Task: estimate the r2SCAN with a full core hole result for an O atom (neighbours Ga at 1.85 Å (which has 4 O), In at 2.07 Å (4 O), In at 2.16 Å (5 O); 2.84 Å from the defect) at an O vacancy (charge +2; the missing O was bonded to 1 In, 1 Ga and 1 Zn; nearest metals Ga at 1.8 Å, Zn at 1.8 Å, In at 2.2 Å, Zn at 2.8 Å and Zn at 3.3 Å) in reduced-density amorphous InGaZnO$_4$ (ρ = 5.53 g cm⁻³) (remark: such values missed their lab check; a learned potential made the glass).
Answer: O K-edge XAS onset shift vs. the same atom in the defect-free structure -0.46 eV and O K-edge XAS centroid shift vs. the same atom in the defect-free structure 0.06 eV

Task: estimate the DFT-HSE06 result for the complex formed by As on a lattice site and a H interstitial (As$_{\mathrm{C}}$–H$_{\mathrm{i}}$) in diamond (C) (global-minimum configuration found for each charge state).
Answer: algebraically smallest eigenvalue of P$_{ij}$, the elastic dipole tensor, in the 0 charge state (positive if the crystal expands) 30.8 eV, intermediate principal elastic dipole component, charge 0 (sign convention: positive = expansive) 45.8 eV and elastic dipole tensor, max. principal value (q = 0, > 0 for expansion) 45.8 eV

Q: What does r2SCAN ΔSCF on r2SCAN+rVV10 geometries give for an O atom (in a molecule with no bond to the surface; bonded to H and C; donating an H bond to O) of intact adsorbed acetic acid on low-cristobalite SiO$_2$ (101) facet carrying trimethylsilyloxy groups at 2.4/nm² and OH at 2.4/nm² (at a coverage of 0.61/nm²) (remark: not checked against measurements; one of several forms of this termination; at best metastable, as a reacted form is lower)?
A: The O 1s core-level shift with respect to the O atom bound to H and C in gaseous AcOH is -1.56 eV, the initial-state part of the O 1s shift (relative to O bonded to H and C in gaseous AcOH) is -0.29 eV and the final-state (screening) part of the O 1s shift (relative to O bonded to H and C in gaseous AcOH) is -1.27 eV.

Q: What does ωB97M-V//ωB97X-D3(BJ) give for the dissociative attachment of a free electron to SiF$_2$ClBr (gas phase, products SiF$_2$Cl⁻ and Br) (remark: not checked against measurements)?
A: The thermodynamic threshold (T = 0 K) is 1.38 eV.

Task: estimate the PBE0-D3(BJ)//ωB97X-D3(BJ) result for the dissociative attachment of a free electron to RhF$_2$Cl (gas phase, products RhFCl⁻ and F) (remark: not checked against measurements).
Answer: thermodynamic threshold (T = 0 K) 0.07 eV

Q: What does scalar-relativistic LDA give for the isolated neutral Zn–Os diatomic system (pair energy minus the sum of the isolated-atom energies, lowest state found) (remark: not checked against measurements)?
A: The interaction energy at a separation of 0.35 Å is 7938.1 eV, the interaction energy at a separation of 0.4 Å is 5371.5 eV, the interaction energy at a separation of 0.45 Å is 3766.8 eV, the interaction energy at a separation of 0.5 Å is 2706.5 eV, the interaction energy at a separation of 0.6 Å is 1428.8 eV and the interaction energy at a separation of 0.7 Å is 774.9 eV.

Q: What does PBE0-D3(BJ)//ωB97X-D3(BJ) give for the gas-phase dissociative ionization e⁻ + CHFI2 → CHFI + I⁺ + 2 e⁻?
A: The thermodynamic threshold (T = 0 K) is 12.40 eV.

Task: estimate the DFT-r2SCAN result for a free-standing 1.07 nm thick (0001) film of Ru (P63/mmc) (5 atomic layers, with 7.9 F atoms/nm² adsorbed in an ordered layer on the top face, 300 K, current along [11-20]) (remark: not checked against measurements).
Answer: ballistic conductance per width G/W at -0.2 eV relative to the Fermi level 17.3 G₀/nm, ballistic conductance per width G/W at -0.1 eV relative to the Fermi level 19.0 G₀/nm, ballistic conductance per width G/W at +0.1 eV relative to the Fermi level 20.1 G₀/nm and ballistic conductance per width G/W at +0.2 eV relative to the Fermi level 20.2 G₀/nm

Task: estimate the transition-state theory on PBE0-D3(BJ) result for the gas-phase reaction Ir(allyl)(chd) + NH3 → Ir(NH2)(chd) + propene (chd: 1,3-cyclohexadiene) (remark: not checked against measurements; the barrier from the reactants' complex may be much higher).
Answer: base-10 logarithm of the per-molecule reaction rate in s⁻¹ at 200 °C and p(co-reactant) = 100 Pa -4.0, base-10 logarithm of the per-molecule reaction rate in s⁻¹ at 300 °C and p(co-reactant) = 100 Pa -2.9 and base-10 logarithm of the per-molecule reaction rate in s⁻¹ at 400 °C and p(co-reactant) = 100 Pa -2.2

Task: estimate the DFT-r2SCAN result for wurtzite AlN alloyed with La at 33.3% of the cation sites ((0001) film, -3% biaxial strain, one Al$_{32}$La$_{16}$N$_{48}$ SQS) (remark: not checked against measurements).
Answer: a-axis length 3.285 angstrom and unit-cell edge c 5.556 angstrom

Task: estimate the DFT-PBEsol result for wurtzite Al0.75Sc0.25N with La on 8.33% of the cation sites ((0001) film at -2% biaxial strain, one quasi-random Al32Sc12La4N48 cell) (remark: the same calculation in HSE06 missed its lab check).
Answer: computed band gap (counting any defect levels) 2.63 eV

Task: estimate the DFT-r2SCAN result for an O atom (bonded to 1 In and 2 Ga; 3.17 Å from the defect) at interstitial H (charge -1; as H on metal; nearest metals Zn at 1.7 Å, In at 1.8 Å, Ga at 2.8 Å, In at 3.2 Å and Zn at 3.2 Å) in amorphous indium gallium zinc oxide with an atomic ratio of In:Ga:Zn = 1:3:2 (remark: not checked against measurements; a learned potential made the glass; the structure isn't a minimum in HSE06; usually not the lowest form at this charge; without the cell's charged background, about 0.2 eV higher per unit of positive charge; with the core hole its sign may differ).
Answer: O 1s BE shift (initial state only) vs. mean O BE of the defect-free film -0.05 eV and defect-induced initial-state shift in the O 1s binding energy of the same atom 0.04 eV

Q: What does PBEsol at r2SCAN's lattice give for the complex formed by a substitutional F impurity at the O site and a H interstitial (F$_{\mathrm{O}}$–H$_{\mathrm{i}}$) in sinoite (Si$_2$N$_2$O) (charge -2, C1 symmetry, local vibrational mode: the only one, mainly a stretch of Si-H) (remark: the structure may be metastable in r2SCAN)?
A: The harmonic wavenumber ν̃ is 1691 cm⁻¹.

Task: estimate the ωB97M-V//ωB97X-D3(BJ) result for gaseous Zn(iPr-amd) (name: (N,N'-diisopropylacetamidinato)zinc) (remark: not checked against measurements).
Answer: adiabatic ionization energy (AIE) 6.36 eV

Q: What does PBEsol on r2SCAN geometries give for a substitutional Co impurity at the Al site (Co$_{\mathrm{Al}}$) in Ta$_2$AlC (P6$_3$/mmc, hexagonal) (remark: not checked against measurements)?
A: The Co impurity formation energy, referenced to bulk Co and bulk Al is 1.33 eV.

Q: What does DFT-r2SCAN give for anion-substituted WZ Al$_{0.75}$Sc$_{0.25}$N ([As] = 2.08% of anions) (cell and ions relaxed to zero stress, single Al$_{36}$Sc$_{12}$N$_{47}$As SQS cell) (remark: not checked against measurements)?
A: The a-axis length is 3.245 angstrom and the unit-cell edge c is 5.022 angstrom.